Relaxed structures from a DFT study of WC (P-6m2); WC-type structure, under a constant hydrostatic pressure of 4 GPa, in shear on (0001) along [1-100]

They can include metastable forms, forms that only their symmetry keeps from distorting, and reference structures, such as a clean host or a free molecule. Many lattices were held, and may come from another functional.

The crystal (WC), relaxed in r2SCAN with the lattice free, under a hydrostatic pressure of 4 GPa:
{"group": "P-6m2", "cell": {"a": 2.902, "c": 2.828}, "sites": [["C", "1d", "1/3", "2/3", 0.5], ["W", "1a", 0, 0, 0]]}

The crystal (WC), relaxed in r2SCAN with its shear strain held at 1.4% and its other strains free, under a hydrostatic pressure of 4 GPa:
{"group": "Cm", "cell": {"a": 5.026, "b": 2.902, "c": 2.828, "beta": 90.8}, "sites": [["C", "2a", 0.3334, 0, 0.5], ["W", "2a", 0.5, 0.5, 0]]}

The crystal (WC), relaxed in r2SCAN with its shear strain held at 3.5% and its other strains free, under a hydrostatic pressure of 4 GPa:
{"group": "Cm", "cell": {"a": 5.027, "b": 2.902, "c": 2.831, "beta": 92.0}, "sites": [["C", "2a", 0.3336, 0, 0.5], ["W", "2a", 0.4998, 0.5, 0]]}

The crystal (WC), relaxed in r2SCAN with its shear strain held at 7% and its other strains free, under a hydrostatic pressure of 4 GPa:
{"group": "Cm", "cell": {"a": 5.029, "b": 2.905, "c": 2.84, "beta": 94.0}, "sites": [["C", "2a", 0.3343, 0, 0.4997], ["W", "2a", 0.499, 0.5, 0.0003]]}

The crystal (WC), relaxed in r2SCAN with its shear strain held at 10.5% and its other strains free, under a hydrostatic pressure of 4 GPa:
{"group": "Cm", "cell": {"a": 5.035, "b": 2.907, "c": 2.855, "beta": 95.97}, "sites": [["C", "2a", 0.1642, 0.5, 0.5017], ["W", "2a", 0.0025, 0, 0.9983]]}

The crystal (WC), relaxed in r2SCAN with its shear strain held at 14% and its other strains free, under a hydrostatic pressure of 4 GPa:
{"group": "Cm", "cell": {"a": 5.053, "b": 2.905, "c": 2.875, "beta": 97.92}, "sites": [["C", "2a", 0.1616, 0.5, 0.5055], ["W", "2a", 0.0051, 0, 0.9945]]}

The crystal (WC), relaxed in r2SCAN with its shear strain held at 17.5% and its other strains free, under a hydrostatic pressure of 4 GPa:
{"group": "Cm", "cell": {"a": 5.094, "b": 2.896, "c": 2.898, "beta": 99.83}, "sites": [["C", "2a", 0.3422, 0, 0.4875], ["W", "2a", 0.4911, 0.5, 0.0125]]}

The crystal (WC), relaxed in r2SCAN with its shear strain held at 21% and its other strains free, under a hydrostatic pressure of 4 GPa:
{"group": "Cm", "cell": {"a": 5.15, "b": 2.887, "c": 2.923, "beta": 101.72}, "sites": [["C", "2a", 0.3458, 0, 0.4808], ["W", "2a", 0.4875, 0.5, 0.0192]]}

The crystal (WC), relaxed in r2SCAN with its shear strain held at 12.25% and its other strains free, under a hydrostatic pressure of 4 GPa:
{"group": "Cm", "cell": {"a": 5.043, "b": 2.906, "c": 2.864, "beta": 96.95}, "sites": [["C", "2a", 0.163, 0.5, 0.5033], ["W", "2a", 0.0036, 0, 0.9967]]}

The crystal (WC), relaxed in r2SCAN with its shear strain held at 15.71% and its other strains free, under a hydrostatic pressure of 4 GPa:
{"group": "Cm", "cell": {"a": 5.07, "b": 2.902, "c": 2.886, "beta": 98.86}, "sites": [["C", "2a", 0.1598, 0.5, 0.5086], ["W", "2a", 0.0069, 0, 0.9914]]}

The crystal (WC), relaxed in PBEsol with the lattice free, under a hydrostatic pressure of 4 GPa:
{"group": "P-6m2", "cell": {"a": 2.889, "c": 2.82}, "sites": [["C", "1d", "1/3", "2/3", 0.5], ["W", "1a", 0, 0, 0]]}

The crystal (WC), relaxed in PBEsol with its shear strain held at 1.4% and its other strains free, under a hydrostatic pressure of 4 GPa:
{"group": "Cm", "cell": {"a": 5.005, "b": 2.89, "c": 2.821, "beta": 90.8}, "sites": [["C", "2a", 0.3334, 0, 0.5], ["W", "2a", 0.5, 0.5, 0]]}

The crystal (WC), relaxed in PBEsol with its shear strain held at 3.5% and its other strains free, under a hydrostatic pressure of 4 GPa:
{"group": "Cm", "cell": {"a": 5.005, "b": 2.89, "c": 2.824, "beta": 92.0}, "sites": [["C", "2a", 0.3336, 0, 0.5], ["W", "2a", 0.4997, 0.5, 0]]}

The crystal (WC), relaxed in PBEsol with its shear strain held at 7% and its other strains free, under a hydrostatic pressure of 4 GPa:
{"group": "Cm", "cell": {"a": 5.006, "b": 2.893, "c": 2.833, "beta": 94.0}, "sites": [["C", "2a", 0.3344, 0, 0.4998], ["W", "2a", 0.499, 0.5, 0.0002]]}

The crystal (WC), relaxed in PBEsol with its shear strain held at 10.5% and its other strains free, under a hydrostatic pressure of 4 GPa:
{"group": "Cm", "cell": {"a": 5.009, "b": 2.897, "c": 2.848, "beta": 95.97}, "sites": [["C", "2a", 0.3358, 0, 0.499], ["W", "2a", 0.4976, 0.5, 0.001]]}

The crystal (WC), relaxed in PBEsol with its shear strain held at 14% and its other strains free, under a hydrostatic pressure of 4 GPa:
{"group": "Cm", "cell": {"a": 5.025, "b": 2.896, "c": 2.868, "beta": 97.91}, "sites": [["C", "2a", 0.1614, 0.5, 0.5049], ["W", "2a", 0.0052, 0, 0.9951]]}

The crystal (WC), relaxed in PBEsol with its shear strain held at 17.5% and its other strains free, under a hydrostatic pressure of 4 GPa:
{"group": "Cm", "cell": {"a": 5.061, "b": 2.889, "c": 2.89, "beta": 99.83}, "sites": [["C", "2a", 0.3424, 0, 0.4887], ["W", "2a", 0.491, 0.5, 0.0113]]}

The crystal (WC), relaxed in PBEsol with its shear strain held at 21% and its other strains free, under a hydrostatic pressure of 4 GPa:
{"group": "Cm", "cell": {"a": 5.11, "b": 2.882, "c": 2.913, "beta": 101.73}, "sites": [["C", "2a", 0.3462, 0, 0.4822], ["W", "2a", 0.4871, 0.5, 0.0178]]}

The crystal (WC), relaxed in PBEsol with its shear strain held at 15.75% and its other strains free, under a hydrostatic pressure of 4 GPa:
{"group": "Cm", "cell": {"a": 5.04, "b": 2.893, "c": 2.878, "beta": 98.88}, "sites": [["C", "2a", 0.1597, 0.5, 0.5079], ["W", "2a", 0.007, 0, 0.9921]]}

The crystal (WC), relaxed in RPBE with the lattice free, under a hydrostatic pressure of 4 GPa:
{"group": "P-6m2", "cell": {"a": 2.922, "c": 2.849}, "sites": [["C", "1d", "1/3", "2/3", 0.5], ["W", "1a", 0, 0, 0]]}

The crystal (WC), relaxed in RPBE with its shear strain held at 1.4% and its other strains free, under a hydrostatic pressure of 4 GPa:
{"group": "Cm", "cell": {"a": 5.062, "b": 2.923, "c": 2.849, "beta": 90.8}, "sites": [["C", "2a", 0.3334, 0, 0.5], ["W", "2a", 0.5, 0.5, 0]]}

The crystal (WC), relaxed in RPBE with its shear strain held at 3.5% and its other strains free, under a hydrostatic pressure of 4 GPa:
{"group": "Cm", "cell": {"a": 5.063, "b": 2.923, "c": 2.852, "beta": 92.0}, "sites": [["C", "2a", 0.3336, 0, 0.5], ["W", "2a", 0.4998, 0.5, 0]]}

The crystal (WC), relaxed in RPBE with its shear strain held at 7% and its other strains free, under a hydrostatic pressure of 4 GPa:
{"group": "Cm", "cell": {"a": 5.065, "b": 2.926, "c": 2.861, "beta": 94.0}, "sites": [["C", "2a", 0.3343, 0, 0.4998], ["W", "2a", 0.499, 0.5, 0.0002]]}

The crystal (WC), relaxed in RPBE with its shear strain held at 10.5% and its other strains free, under a hydrostatic pressure of 4 GPa:
{"group": "Cm", "cell": {"a": 5.071, "b": 2.929, "c": 2.877, "beta": 95.97}, "sites": [["C", "2a", 0.3358, 0, 0.4986], ["W", "2a", 0.4975, 0.5, 0.0014]]}

The crystal (WC), relaxed in RPBE with its shear strain held at 14% and its other strains free, under a hydrostatic pressure of 4 GPa:
{"group": "Cm", "cell": {"a": 5.09, "b": 2.927, "c": 2.896, "beta": 97.92}, "sites": [["C", "2a", 0.1614, 0.5, 0.5055], ["W", "2a", 0.0052, 0, 0.9945]]}

The crystal (WC), relaxed in RPBE with its shear strain held at 17.5% and its other strains free, under a hydrostatic pressure of 4 GPa:
{"group": "Cm", "cell": {"a": 5.132, "b": 2.919, "c": 2.919, "beta": 99.83}, "sites": [["C", "2a", 0.3424, 0, 0.4875], ["W", "2a", 0.4909, 0.5, 0.0125]]}

The crystal (WC), relaxed in RPBE with its shear strain held at 21% and its other strains free, under a hydrostatic pressure of 4 GPa:
{"group": "Cm", "cell": {"a": 5.189, "b": 2.91, "c": 2.943, "beta": 101.73}, "sites": [["C", "2a", 0.346, 0, 0.4809], ["W", "2a", 0.4873, 0.5, 0.0191]]}

The crystal (WC), relaxed in RPBE with its shear strain held at 12.25% and its other strains free, under a hydrostatic pressure of 4 GPa:
{"group": "Cm", "cell": {"a": 5.08, "b": 2.928, "c": 2.886, "beta": 96.95}, "sites": [["C", "2a", 0.1629, 0.5, 0.5033], ["W", "2a", 0.0037, 0, 0.9967]]}

The crystal (WC), relaxed in RPBE with its shear strain held at 15.56% and its other strains free, under a hydrostatic pressure of 4 GPa:
{"group": "Cm", "cell": {"a": 5.106, "b": 2.924, "c": 2.906, "beta": 98.77}, "sites": [["C", "2a", 0.1598, 0.5, 0.5084], ["W", "2a", 0.0069, 0, 0.9916]]}
